initially bare W(110), then modified (added H: 3.5 per nm²), recoil ejection of W from the surface, kick along the outward normal to the W atom, which has 10 W-W and 1 W-H bonds to the surface and lies 1.06 Å below the highest atom, 0.85 nm² cell at 0 K, one trajectory after a recoil of 11.21 eV by r2SCAN molecular dynamics -> magnetic moment within the W's atomic spheres (at 162.07 fs) 4.37 μB, magnetic moment within the W's atomic spheres (at 209.6 fs) 4.49 μB, magnetic moment within the W's atomic spheres (at 264.87 fs) 4.53 μB